Calculated properties

Q: What does r²SCAN give for Ca2ZnIn2 (space group C2/m, No. 12)?
A: The shear modulus is 24.3 GPa, the Young's modulus is 61.3 GPa, the Poisson ratio is 0.26, the density is 4.67 g/cm³, the hydrostatic bulk modulus is 42.6 GPa and the universal anisotropy index is 0.23.